Simulation summary

crystal, method, remark, reaction enthalpy at 298 K [eV]
reaction MoH2Cp2(g) + 5/6 (CH3)3CNH2(g) → Mo(s) + 7/3 cyclo[CH2CH2CH2CHCH](g) + 5/6 CH3CN(g), ωB97M(2) with measured sublimation enthalpies, the same calculation in ωB97M-V missed its lab check, -0.02